Compound	Functional	Remark	log10(kf/s⁻¹) at 200 °C, per site at unit coverages	log10(kf/s⁻¹) at 300 °C, per site at unit coverages	log10(kf/s⁻¹) at 400 °C, per site at unit coverages
reaction Rh(C2H4)2(Cp)* + O* → Rh(C2H4)2* + cyclo[CH(O)CHCHCHCH]* on Rh(111)	harmonic transition-state theory on r²SCAN+rVV10//rev-vdW-DF2	the same calculation in rev-vdW-DF2 missed its lab check on barriers; the barrier may be too low, as DFT didn't follow the whole path; a lower minimum lies just before the saddle; only an estimate, as no saddle converged; the slab's lower magnetic state isn't used	10.1	10.6	11.0